r2SCAN+rVV10//rev-vdW-DF2 predicts that HCOOH* on (CH3)3CN-precovered Mo(110), 2.9 (CH3)3CN nm⁻² (lateral cell area: 1.75 nm²) (remark: the same calculation in rev-vdW-DF2 missed its lab check on clean surfaces) has an adsorbate binding energy (negative = attractive) of -1.55 eV.